Calculated properties

Compound; System; Functional; Remark; ¹⁷O C_Q [MHz]
amorphous InGaZnO4 cooled from the melt at 270 K/ps; "O atom (bonded to 3 Ga; 3.38 Å from the defect) at an O vacancy (charge 0; the missing O was bonded to 1 In, 1 Ga and 2 Zn; nearest metals Zn at 1.8 Å, Ga at 1.9 Å, In at 2.0 Å, Zn at 2.5 Å and Zn at 3.7 Å)"; LAK on r2SCAN geometries; "such values missed their lab check; a learned potential made the glass"; 4.34